Calculations on a Si atom (bonded to 3 H, and to O of the surface) of intact adsorbed SiH3Cl on bare (0001) surface of α-Al2O3 (at a coverage of 0.73/nm²) with PBEsol ΔSCF on r2SCAN+rVV10 geometries (remark: its lab check passed, but had no case like this; partly dissociated, with a bond stretched by over 18%; at best metastable, as a reacted form is lower; a bond of the surface opens) yield a Si 2p3/2 binding energy (referenced to the vacuum level of the adsorbate-free surface, calibrated to one measured line) of 107.38 eV.

With PBEsol ΔSCF on r2SCAN+rVV10 geometries, we obtain for a surface Si atom (bonded to O and 2 C, and to Si of the adsorbate; 1.4 Å below the adsorbate-free surface's top heavy atom) beside reacted SiCl2 (turned into CH3Cl2Si (with CH3 from the slab, on Si)) on TMS-functionalized α-cristobalite SiO2(101) with 2.4 O-TMS and 2.4 OH per nm² (at a coverage of 0.61/nm²) (remark: its lab check passed, but had no case like this; one of several forms of this termination; other products may be lower) a Si 2p3/2 binding energy (referenced to the vacuum level of the adsorbate-free surface, calibrated to one measured line) of 105.65 eV and a Si 2p3/2 binding energy shift relative to the substrate peak of -1.93 eV.